Calculated properties

| crystal | space group | case | theory | result |
|---|---|---|---|---|
| Li3LaBi2 | P-3m1 | +2% biaxial strain in the (0001) plane, other dimensions held | PET-OMat-S (machine-learned potential) | strain energy 5.330 meV per atom; average in-plane stress (σ_xx + σ_yy)/2 (tensile > 0) 1.658 GPa |
| ordered Hg0.5Zn0.5Se0.5Te0.5 | No. 160 | -1% (10-10) biaxial strain | Stillinger-Weber (force field) | strain energy 1.415 meV per atom; average in-plane stress (σ_xx + σ_yy)/2 (tensile > 0) -0.829 GPa |
| WCrGe2Si2 | No. 38 | -1% (100) biaxial strain | PBE | strain energy 4.052 meV per atom; average in-plane stress (σ_xx + σ_yy)/2 (tensile > 0) -4.689 GPa |
| NbW | No. 141 | -3% equibiaxial strain in (110), other strain components zero | SevenNet-l3i5 (machine-learned potential) | strain energy 56.42 meV per atom; average in-plane stress (σ_xx + σ_yy)/2 (tensile > 0) -19.20 GPa |
| Sn2GeTe3 | No. 164 | +1% (11-20) biaxial strain | PET-MAD-S 1.6 (machine-learned potential) | strain energy 1.550 meV per atom; average in-plane stress (σ_xx + σ_yy)/2 (tensile > 0) 0.788 GPa |
| Al3P2As | No. 156 | -1% [0001] uniaxial strain | PBE | strain energy 0.974 meV per atom; uniaxial tensile stress (negative in compression) -1.446 GPa |
| W3MoS8 | - | sheet, +1% uniaxial strain in its plane, at right angles to a shortest lattice vector | GFN1-xTB (tight binding) | strain energy 0.952 meV per atom; in-plane uniaxial stress (+ tensile, − compressive) 1.001 N/m |
| Co5Cu | No. 187 | +3% (0001) biaxial strain | SevenNet-0 (machine-learned potential) | strain energy 25.47 meV per atom; average in-plane stress (σ_xx + σ_yy)/2 (tensile > 0) 12.06 GPa |
| TaNbO5 | No. 25 | uniaxially strained by -3% along [001], zero transverse strain | PET-OMAD-S (machine-learned potential) | strain energy 16.21 meV per atom; uniaxial tensile stress (negative in compression) -13.84 GPa |
| InSbSeTe2 | Imm2 | +2.4% biaxial strain in the (001) plane | SevenNet-l3i5 (machine-learned potential) | strain energy 5.596 meV per atom; average in-plane stress (σ_xx + σ_yy)/2 (tensile > 0) 1.174 GPa |
| L12 NiPt3 | Pm-3m | -1.2% biaxial strain in the (110) plane | MEAM (force field) | strain energy 4.347 meV per atom; average in-plane stress (σ_xx + σ_yy)/2 (tensile > 0) -4.128 GPa |
| ordered In0.5Ga0.5Te | No. 23 | +2% (010) biaxial strain | MACE-MPA-0 (machine-learned potential) | strain energy 3.432 meV per atom; average in-plane stress (σ_xx + σ_yy)/2 (tensile > 0) 0.868 GPa |
| ordered GaTe0.5Se0.5 | No. 160 | -2.25% (0001) biaxial strain | r2SCAN+D3(BJ) | strain energy 9.850 meV per atom; average in-plane stress (σ_xx + σ_yy)/2 (tensile > 0) -2.627 GPa |
| ordered Hf0.25Zr0.25Ti0.5W2 | No. 156 | -2.4% (0001) biaxial strain | PET-MAD-S 1.6 (machine-learned potential) | strain energy 23.24 meV per atom; average in-plane stress (σ_xx + σ_yy)/2 (tensile > 0) -9.165 GPa |
| TaAs | No. 109 | -1.5% (001) biaxial strain | LDA | strain energy 8.419 meV per atom; average in-plane stress (σ_xx + σ_yy)/2 (tensile > 0) -5.176 GPa |
| Fe2PCl | - | sheet, uniaxial strain of -1% parallel to the shortest primitive vector | PET-OMat-S (machine-learned potential) | strain energy 0.190 meV per atom; in-plane uniaxial stress (+ tensile, − compressive) -0.147 N/m |
| 2H-GaAs | - | -2.25% [11-20] uniaxial strain | rev-vdW-DF2 | strain energy 4.249 meV per atom; uniaxial tensile stress (negative in compression) -2.658 GPa |
| In6As3SbP2 | No. 157 | -3% [0001] uniaxial strain | PBEsol | strain energy 7.445 meV per atom; uniaxial tensile stress (negative in compression) -2.804 GPa |
| GaAlNP | P3m1 | -2% biaxial strain in the (0001) plane | PBE | strain energy 8.658 meV per atom; average in-plane stress (σ_xx + σ_yy)/2 (tensile > 0) -4.328 GPa |
| ordered WSe1.5S0.5 | - | sheet, biaxially strained in plane by +1.2% | r2SCAN | strain energy 4.295 meV per atom; average in-plane stress σ_2D (+ tensile, − compressive) 1.878 N/m |
| InGa2As3 | No. 44 | uniaxially strained by +4.5% along [001], zero transverse strain | PBE | strain energy 13.78 meV per atom; uniaxial tensile stress (negative in compression) 3.758 GPa |
| δ-NbNi3 | - | +2.4% (010) biaxial strain | PET-MAD-S 1.6 (machine-learned potential) | strain energy 16.32 meV per atom; average in-plane stress (σ_xx + σ_yy)/2 (tensile > 0) 8.997 GPa |
| Fe2GaAs | No. 4 | +2% (001) biaxial strain | MACE-MPA-0 (machine-learned potential) | strain energy 5.659 meV per atom; average in-plane stress (σ_xx + σ_yy)/2 (tensile > 0) 3.404 GPa |
| Mg3Ir | No. 194 | +3% (0001) biaxial strain | PET-OMat-S (machine-learned potential) | strain energy 16.45 meV per atom; average in-plane stress (σ_xx + σ_yy)/2 (tensile > 0) 4.524 GPa |